Computed values

Crystal; Space group; Case; Functional; Remark; Result
amorphous SiO2 with 4.1 OH per nm²; -; "C atom (in C12H34N4Zr; bonded to 3 H and N; one of 4 alike) of reacted Zr(NEtMe)4 (turned into C12H34N4Zr (with H2 from the slab, on O)), coverage 0.69 per nm²"; r2SCAN on r2SCAN+rVV10 geometries; "one small patch, and a learned potential made the glass; the surface is metastable, as it has a lower form; other products may be lower"; "initial-state Bader charge of C (no core hole) 0.33 e; net Bader charge of the core-ionized carbon atom, core-hole charge included -0.81 e; Bader electrons gained by the adsorbate upon core-hole creation (overestimates the charge transfer) 0.08; highest minus lowest initial-state C 1s core-level shift (CLS) among like atoms 0.39 eV"
amorphous oxide with a metal composition of In:Ga:Zn = 1:3:2; -; "In atom (bonded to 5 O; 2.92 Å from the defect) at an O vacancy (charge +2; the missing O was bonded to 1 In, 1 Ga and 1 Zn; nearest metals Zn at 2.4 Å, In at 2.9 Å, Ga at 3.2 Å, Ga at 3.3 Å and Ga at 3.4 Å)"; HSE06 on r2SCAN geometries; "such values missed their lab check, which had only other elements; a learned potential made the glass"; ¹¹⁵In quadrupole coupling C_Q (eQV_zz/h) 475 MHz
I on Se's site in free-standing monolayer InSe; -; -; r2SCAN+rVV10 with spin–orbit coupling; "depends on the cell's size; such values missed their lab check"; "transition level ε(1−/0) measured from the VBM 1.67 eV; transition level ε(1−/0) measured down from the CBM 0.37 eV; absolute (0/-1) transition level (vacuum level = 0) -4.57 eV"
gaseous Co(NMe2)⁺; -; quartet, cation of: (dimethylamido)cobalt; ωB97M-V//ωB97X-D3(BJ); the doublet is spin-contaminated, so the true gap may differ much; ΔEel(quartet → doublet) 0.25 eV
the gas-phase dissociative ionization e⁻ + NbF2 → NbF + F⁺ + 2 e⁻; -; -; r2SCAN-D4//ωB97X-D3(BJ); not checked against measurements; 0 K thermochemical threshold energy 24.10 eV
one-layer-thick MoS2 with 11.5 × 10¹⁴ S atoms/cm² each replaced by 2 O; -; removal of one surface atom as MoO3(g), 1.40 nm² cell; r2SCAN+rVV10; "not checked against measurements; a rebuilt layer, which a real surface needn't reach; an upper bound"; energy cost of removal at the easiest site found, with any ligands abstracted from the surface 6.06 eV
gas-phase reaction BiEt3 → BiEt2 + Et; -; -; a collision-limit estimate on PBE0-D3(BJ); not checked against measurements; "log10 k∞ (s⁻¹), upper bound, 200 °C -1.2; log10 k∞ (s⁻¹), upper bound, 300 °C 2.5; log10 k∞ (s⁻¹), upper bound, 400 °C 5.1"
diamond-cubic germanium; Fd-3m, cubic; Ta_Ge center, charge -1, 2 unpaired electrons; DFT-r2SCAN; -; "Ta–Ge interatomic distance (4 closest Ge neighbours) 2.52 Å; radial force constant kr between Ta and each of its 4 nearest Ge neighbours 9.8 eV/Å²"
MnP-type NiSi (110) twin boundary with P in place of Ni; -; 2.94 solute atoms per nm²; PBEsol + Landauer transport; "the same calculation in r2SCAN missed its lab check on pure metals' clean boundaries; may not be converged"; "additional specific resistance due to the solute 1.07 fΩ m²; Sharvin-corrected specific resistance 2.22 fΩ m²; mean electron reflection probability 57.7 %; specific Landauer conductance (per unit area) 0.2605 ×10¹⁵ S/m²"
rutile TiO2 with 1 Ta for Ti and 1 N for O in 16 formula units; -; lowest arrangement found, stress-free, space group Cm, the ideal rutile cell's axes a ≤ b, single domain at 0 K and fixed strain; r2SCAN+rVV10 with PBEsol's Born charges and ε∞; "this method missed its lab check; functionals disagree over twofold along one direction; functionals disagree on how polar it is; the cell is polar, so this may be a frozen ferroelectric's response; undoped rutile TiO2 comes out much too soft"; "average static dielectric constant 287; static κ along the a axis 240; static dielectric tensor component εbb 240; static permittivity εc 380"
HF-exposed hydroxylated m-ZrO2(-111) (starting surface 4.5 bridging OH/nm², HF uptake 0.8 per nm²); -; 1.33 nm² cell; r2SCAN+rVV10; a rebuilt layer, which a real surface needn't reach; "mean Bader charge per added fluorine atom bonded to 1 Zr -0.78 e; r(F-Zr), average bond length for added F atoms bonded to 1 Zr 2.034 Å"
bare TiN(100); -; C atom (bonded to O and Co) of intact adsorbed CoCp(CO)2, coverage 0.86 per nm²; PBEsol ΔSCF on r2SCAN+rVV10 geometries; "its lab check passed, but had no case like this; partly dissociated, with a bond stretched by over 18%"; binding energy Eb of the carbon 1s level with respect to the Fermi energy after calibration to one experimental line 286.13 eV
reaction CH3* → CH2* + H* on Al/Ni-terminated NiAl(110) precovered with 8.5 CH3 per nm²; -; 0.94 nm² cell; r2SCAN+rVV10//rev-vdW-DF2; "the same calculation in rev-vdW-DF2 missed its lab check on clean surfaces' barriers; the layer rearranges into a higher form than its reference, and a lower one may exist"; "energy barrier for the surface reaction from the adsorbed initial state 0.89 eV; reverse barrier referenced to the products adsorbed separately 0.53 eV; transition-state energy relative to that on the clean surface, both referenced to the gas phase 0.98 eV"
reaction Cu(hfac)2(g) + 8/3 Al(CH3)3(g) → CuAl2(s) + 2/3 Al(hfac)(CH3)2(g) + 4/3 CF2CCHCCF(g) + 8/3 CO(g) + 4 CH4(g) + 4 HF(g); -; hfac: hexafluoroacetylacetonate; rev-vdW-DF2; this method missed its lab check, putting depositions too far uphill; "ZPE-uncorrected reaction energy (electronic energies only) 3.91 eV; free energy of reaction, ΔGr, at 200 °C and a partial pressure of 1 bar for each gas -2.51 eV; free energy of reaction, ΔGr, at 300 °C and a partial pressure of 1 bar for each gas -3.77 eV; free energy of reaction, ΔGr, at 400 °C and a partial pressure of 1 bar for each gas -5.01 eV"
gaseous SbF5; -; name: antimony pentafluoride; ωB97M-V//ωB97X-D3(BJ); "not checked against measurements; unsure, as CCSD(T) disagrees"; "vertical ionization energy 15.31 eV; vertical electron affinity 1.72 eV"
gaseous SiCl3(NEtMe); -; name: trichloro(ethylmethylamino)silane; ωB97X-D3(BJ); -; largest Cl–Si–N bond angle 113 deg